Q: What does r2SCAN meta-GGA give for Pd12Au6Sn (R-3, no. 148)?
A: The field gradient Vzz (Au) is -1.17 ×10²¹ V/m², the field gradient's asymmetry (Au) is 0.47, the quadrupole coupling size (Au) is 15.5 MHz and the highest NQR line (Au) is 8.03 MHz.

Task: estimate the r2SCAN meta-GGA result for LiSrPO4 (P61, no. 169).
Answer: rms displacement at 298 K (Li, c) 0.117 Å, rms displacement at 298 K (Li, perpendicular to c) 0.103 Å, rms displacement at 298 K (Sr, c) 0.081 Å, rms displacement at 298 K (Sr, perpendicular to c) 0.096 Å, rms displacement at 298 K (P, c) 0.073 Å and rms displacement at 298 K (P, perpendicular to c) 0.074 Å

Task: estimate the r2SCAN meta-GGA result for Al3O3N (Pnma).
Answer: hole polaron mass 5.0 m_e

Task: estimate the r2SCAN meta-GGA result for Au2PtIn (P4/mmm, no. 123).
Answer: field gradient Vzz (Au) -13.1 ×10²¹ V/m², field gradient's asymmetry (Au) 0.79, quadrupole coupling size (Au) 173 MHz, highest NQR line (Au) 94.9 MHz, field gradient Vzz (Pt) -7.61 ×10²¹ V/m² and field gradient's asymmetry (Pt) 0.00